Simulation summary

lutetium pyrosilicate (Fd3̄m, no. 227) was studied in DFT-r2SCAN, where its ΔEf equals -3.37 eV/atom.
Within r²SCAN+rVV10, Li₅Sn₂ (R3̄m, no. 166) is found to have a net magnetization of 0.00 μB per atom.
Within DFT-r2SCAN, AgSbP₂S₆ (R3̄, no. 148) is found to have a crystallographic density Dx of 3.37 g/cm^3, a decomposition energy ΔEd (compound minus competing phases) of 5 meV atom⁻¹ and an atomisation energy per atom of 3.28 eV/atom.
AlSbI₅ (C2, no. 5) was studied in r²SCAN+D4, where its volume per atom equals 45.1 Å³/atom.
Na3TeF (Pm-3m) was studied in DFT-r2SCAN, where its calculated electronic band gap equals 3.02 eV.
Within PET-MAD, harmonic (on a structure that the potential relaxed and DFT didn't), Cd₇Te₆I₂ (P4̄m2, no. 115) is found to have a lowest zone-center optical phonon frequency (MLIP, imaginary shown as negative) of 15 cm⁻¹, a highest Γ-point phonon frequency without LO-TO splitting (machine-learning potential) of 164 cm⁻¹, a lowest cell-doubling zone-boundary phonon frequency (MLIP, imaginary modes shown as negative) of 7 cm⁻¹, a most negative phonon frequency (MLIP, 0 if no imaginary modes) of 0 cm⁻¹, an upper limit of the phonon spectrum predicted by an ML potential of 164 cm⁻¹ and a first moment of the normalised phonon DOS from a machine-learned potential of 93 cm⁻¹.
Heusler YPd₂In (wavelength: 633, thickness: 10) was studied in DFT-PBEsol, where its smallest principal plasma frequency ħω_p equals 5.78 eV, its power reflection coefficient at 633 nm equals 61 %, its plasmonic figure of merit −ε′/ε″ at 633 nm equals 1.02, its lightness L* equals 70, its color coordinate a* equals 18 and its b* (yellowness/blueness) equals 20.
Within Boltzmann equation in PET-MAD, on a structure that the potential relaxed and DFT didn't, SrB2O4 (C2/c) (temperature: 300) is found to have a direction-averaged lattice thermal conductivity at 300 K from the phonon BTE with a machine-learning interatomic potential of 4.30 W/mK, a MLIP-BTE lattice thermal conductivity κL in the best-conducting direction at 300 K of 8.78 W/mK, a min. principal κL (300 K, BTE, MLIP) of 1.52 W/mK, a ratio of κL along the most conductive direction to that along the least conductive at 300 K (Boltzmann transport, ML interatomic potential) of 5.76, an average isotopically pure lattice thermal conductivity at 300 K (BTE, machine-learning potential) of 4.45 W/mK and a mode-averaged relative phonon linewidth ⟨Γ/ω⟩ (MLFF + BTE, 300 K) of 5.8 %.